First-principles data

compound & case & method & remark & core-level F 1s binding-energy shift (relative to F bonded to N in gaseous NF3) [eV] & initial-state part of the F 1s shift (relative to F bonded to N in gaseous NF3) [eV] & final-state (screening) part of the F 1s shift (relative to F bonded to N in gaseous NF3) [eV] \\
\hline
am-HfO₂ with a surface F concentration of 6.7 at./nm² & F atom (bonded to Hf of the surface; one of 2 alike) of reacted NF3 (split into NO (with O from the slab, with no bond to the surface) and 3 × F (on Hf)), areal coverage of 0.84 per square nanometer & r2SCAN ΔSCF on r2SCAN+rVV10 geometries & not checked against measurements; one small patch, and a learned potential made the glass; the surface is metastable, as it has a lower form; other products may be lower & -4.81 & -2.65 & -2.16 \\